## VPb2O4 [No. 139]
r²SCAN results
remark: without LO-TO splitting
highest zone-center phonon frequency: 526 cm⁻¹

## Sr2Fe3O5 [Cmmm], on the lattice of Sr2Cu3O5
r²SCAN results
remark: without LO-TO splitting
highest zone-center phonon frequency: 594 cm⁻¹

## AlWO4 [No. 65], -3% uniaxial strain along [001]
HSE06 results
remark: without LO-TO splitting
highest zone-center phonon frequency: 912 cm⁻¹

## ordered HgS0.5Se0.5 [No. 122]
PBEsol results
remark: without LO-TO splitting
highest zone-center phonon frequency: 263 cm⁻¹